First-principles data

According to GW (G0W0 from r2SCAN), Pb3GeSe4 in I4/mmm has a photon energy at which the absorption coefficient reaches 10 μm⁻¹ of 1.612 eV, a reflectivity at 589 nm of 51.02 %, an index of refraction at 589 nm of 5.572, a k at 589 nm of 1.520, an index of refraction at 193 nm of 0.748 and a k at 193 nm of 1.666.
According to hybrid DFT (HSE06), FrLiHgTe2 (francium lithium mercury telluride) in I-4m2 has a photon energy at which the absorption coefficient reaches 10 μm⁻¹ of 2.478 eV, a reflectivity at 589 nm of 22.57 %, an index of refraction at 589 nm of 2.787, a k at 589 nm of 0.237, an index of refraction at 193 nm of 1.580 and a k at 193 nm of 2.091.
At the hybrid DFT (HSE06) level, Ga2AlB2N5 in Imm2 (+5.4% shear strain between [010] and [001]) shows a photon energy at which the absorption coefficient reaches 10 μm⁻¹ of 5.489 eV, a reflectivity at 589 nm of 13.93 %, an index of refraction at 589 nm of 2.191, a k at 589 nm of 0.000, an index of refraction at 193 nm of 2.681 and a k at 193 nm of 0.364.
According to GW (G0W0 from HSE06), orthorhombic-II hafnium oxide (-1% uniaxial strain along [010]) has a photon energy at which the absorption coefficient reaches 10 μm⁻¹ of 6.890 eV, a reflectivity at 589 nm of 14.05 %, an index of refraction at 589 nm of 2.199, a k at 589 nm of 0.000, an index of refraction at 193 nm of 2.739 and a k at 193 nm of 0.042. Measurements on unstrained HfO2 (phase not stated) find a refractive index of 1.95 (infrared).
According to DFT-PBEsol, BeO in P42/mnm (+1% biaxial strain in the (100) plane) has a photon energy at which the absorption coefficient reaches 10 μm⁻¹ of 7.675 eV, a reflectivity at 589 nm of 7.535 %, an index of refraction at 589 nm of 1.757, a k at 589 nm of 0.000, an index of refraction at 193 nm of 1.962 and a k at 193 nm of 0.000. In experiments on unstrained BeO (bromellite (wurtzite type), P63mc), the refractive index is 1.719 (at 589 nm).
According to evGW@r2SCAN, BeCu2GeS4 in I-4 has a photon energy at which the absorption coefficient reaches 10 μm⁻¹ of 2.993 eV, a reflectivity at 589 nm of 22.76 %, an index of refraction at 589 nm of 2.825, a k at 589 nm of 0.000, an index of refraction at 193 nm of 2.884 and a k at 193 nm of 1.448.
According to hybrid DFT (HSE06), CuAu-I ordered InGaAs2 in P-4m2 has a photon energy at which the absorption coefficient reaches 10 μm⁻¹ of 2.135 eV, a reflectivity at 589 nm of 35.56 %, an index of refraction at 589 nm of 3.901, a k at 589 nm of 0.439, an index of refraction at 193 nm of 1.695 and a k at 193 nm of 2.799.
According to DFT (r2SCAN), BaAg2SnSSe3 in Cm has a photon energy at which the absorption coefficient reaches 10 μm⁻¹ of 1.991 eV, a reflectivity at 589 nm of 27.82 %, an index of refraction at 589 nm of 3.097, a k at 589 nm of 0.613, an index of refraction at 193 nm of 2.039 and a k at 193 nm of 1.782.
At the DFT-PBEsol level, Sr2Ca2Bi2Se (strontium calcium bismuth selenide) in I4/mmm (at 4 GPa) shows a photon energy at which the absorption coefficient reaches 10 μm⁻¹ of 1.232 eV, a reflectivity at 589 nm of 42.53 %, an index of refraction at 589 nm of 3.915, a k at 589 nm of 1.758, an index of refraction at 193 nm of 0.966 and a k at 193 nm of 1.522.
According to GW (G0W0 from HSE06), ZrGeO4 in C2/m has a photon energy at which the absorption coefficient reaches 10 μm⁻¹ of 7.331 eV, a reflectivity at 589 nm of 8.501 %, an index of refraction at 589 nm of 1.823, a k at 589 nm of 0.000, an index of refraction at 193 nm of 2.135 and a k at 193 nm of 0.000.
According to evGW@r2SCAN, LiAgCrO4 in I-4 (+2.4% uniaxial strain along [001]) has a photon energy at which the absorption coefficient reaches 10 μm⁻¹ of 5.687 eV, a reflectivity at 589 nm of 9.546 %, an index of refraction at 589 nm of 1.894, a k at 589 nm of 0.000, an index of refraction at 193 nm of 1.874 and a k at 193 nm of 1.492.
According to DFT-PBEsol, Sn2Cd2S3Se in Pmm2 has a photon energy at which the absorption coefficient reaches 10 μm⁻¹ of 1.578 eV, a reflectivity at 589 nm of 30.27 %, an index of refraction at 589 nm of 2.686, a k at 589 nm of 1.350, an index of refraction at 193 nm of 1.233 and a k at 193 nm of 1.970.